With r2SCAN, we obtain for BaCuZnAs₂ in Cccm, #66 a calculated density of 6.32 g/cm³, a decomposition energy (negative if stable) of 43 meV atom⁻¹, a cohesive energy Ec of 3.32 eV/atom and a density of states at the Fermi level of 0.42 per eV per atom.

With r2SCAN+rVV10, we obtain for CsLaF₄ in P4/mmm, #123 a decomposition energy (negative if stable) of 36 meV atom⁻¹.

With r2SCAN, we obtain for Be₂NF in R-3m, #166 a magnetic moment per atom of 0.0 Bohr magnetons per atom.

Calculations on V3B2O8 in R3m with PBE yield a largest site-resolved magnetic moment of 0.17 Bohr magnetons, a magnetization of 0.00 T, an abs((N_↑ − N_↓)/(N_↑ + N_↓)) at EF of 0.0 % and a magnetic energy difference ΔE = E_other − EFM (lowest-energy other order) of -1 meV per magnetic atom.